Computed values

We ran r2SCAN+rVV10 on P41212 SiO2(001) on Pbca HfO2(001) and found that its interfacial work of separation is 1.96 J m-2, its closest atomic contact across the interface is 1.67 Å and its interfacial dipole energy is 0.07 eV.

When Ni (001) bonded to Nb-terminated 211 MAX-structured Nb2AlC (0001) is calculated with r2SCAN+rVV10, the interfacial distance is 2.12 Å.

When Au (111) bonded to rutile-structured ZnF2 (100) is calculated with r2SCAN+rVV10, the interfacial distance is 2.58 Å.

We ran r2SCAN+rVV10 on Sb (0001) bonded to B-terminated aluminium diboride-structured YB2 (0001) and found that its interfacial distance is 2.03 Å.

When Cmc21 SrBi2Ta2O9(110) on P63mc BeO(10-10) is calculated with r2SCAN+rVV10, the interfacial work of separation is 0.96 J m-2, the closest atomic contact across the interface is 1.58 Å and the interfacial dipole energy is -0.61 eV.

We ran r2SCAN+rVV10 on P31c Si3N4 (10-10) with a Pnma LaRhO3 (100) overlayer and found that its interfacial work of separation is 4.11 J m-2, its closest atomic contact across the interface is 1.65 Å and its interfacial dipole energy is -3.12 eV.

We ran r2SCAN with HSE06 band edges on the HfNi2Si2/Cd2SeTe (110) metal-semiconductor junction (remark: this method failed its lab check) and found that its φBn is -0.09 eV and its φBp is 1.19 eV.

We ran r2SCAN+rVV10 with HSE06 band edges on C2/m SrBi2O4(100) on I41/amd TiO2(101) and found that its VBM of the film relative to the substrate is 0.91 eV and its CBM of the film relative to the substrate is 0.85 eV.

When interstitial Br at the Ge/Si0.25Ge0.75(001) interface (2D concentration of 1.59×10¹⁴ atoms per cm²) is calculated with r2SCAN meta-GGA (remark: the alloy is an ordered stand-in), the energy of the interstitial configuration in the interior of the Si0.25Ge0.75 layer, measured from the primary interface site is 0.14 eV, the energy of the interstitial configuration at the interface, measured from the primary interface site is 0.00 eV and the E(interstitial in Ge interior) − E(main interface site) is 1.70 eV.

When I-42m V3S(110) on Pm-3m KMgH3(110) is calculated with r2SCAN+rVV10, the closest atomic contact across the interface is 1.73 Å and the interfacial dipole energy is 0.74 eV.

We ran r2SCAN+rVV10 on P42/m La2Pd2O5 (100) with an Im-3m Mo (110) overlayer (remark: this method failed a lab check: work of separation) and found that its interfacial work of separation is 2.78 J m-2.

We ran r2SCAN+rVV10 on P42/nmc ZrO2(100) on F-43m CdSe(110) and found that its interfacial work of separation is 0.70 J m-2, its closest atomic contact across the interface is 2.23 Å and its interfacial dipole energy is -1.85 eV.